Computed values

compound  symmetry  case  functional  remark  maximum zone-center phonon frequency (no LO-TO splitting) [cm^-1]
MoPt2Ni2  C2/m, no. 12  -  HSE06  without LO-TO splitting  224
Cd2Cu  I4/mmm, no. 139  -  PBEsol  without LO-TO splitting  165
Ru5Ni  P4/mmm, no. 123  at the lattice parameters of Fe5Ni  PET-OMat-S (machine-learned potential)  without LO-TO splitting  312
RbInO2  R-3m, no. 166  at the lattice parameters of KInO2  r2SCAN+D4  without LO-TO splitting  520
VRh3  Pm-3m  +1.5% uniaxial strain along [111], other dimensions held  r2SCAN  without LO-TO splitting  234
LaCu2Ga  R-3m  -  PBEsol  without LO-TO splitting  226
Cs5AgCl4  I4/mmm, no. 139  uniaxial strain ε = -0.8% along [001]  PBEsol  without LO-TO splitting  139
LiRh2NiC  P4/mmm  on the lattice of MgRh2NiC  HSE06  without LO-TO splitting  635
Zn6SeTe5  P-4m2  -  PET-OMat-S (machine-learned potential)  without LO-TO splitting  202
PdCdF6  R-3, no. 148  -  r2SCAN  without LO-TO splitting  583
MgZrIrAl  F-43m, no. 216  -  r2SCAN  without LO-TO splitting  338
Pb5SSe3Te  I4mm, no. 107  -  GFN1-xTB (tight binding)  without LO-TO splitting  260